step in which adsorbed HCOOH and adsorbed Cl react to give adsorbed HCOO and adsorbed HCl on Rh(211) by harmonic transition-state theory on rev-vdW-DF2 (remark: this method missed its lab check on barriers; freeing the products takes more than this barrier; a reactant or product has no intact minimum) -> log10(k<sub>f</sub>/s⁻¹) at 200 °C, per site at unit coverages 4.1, log10(k<sub>f</sub>/s⁻¹) at 300 °C, per site at unit coverages 5.6, log10(k<sub>f</sub>/s⁻¹) at 400 °C, per site at unit coverages 6.7
unimolecular decomposition of SnH<sub>2</sub>(PH<sub>3</sub>)(g) to SnH(PH<sub>3</sub>)(g) and H(g) by B2GP-PLYP-D3(BJ)//ωB97X-D3(BJ) (remark: not checked against measurements) -> bond dissociation energy at 0 K 2.58 eV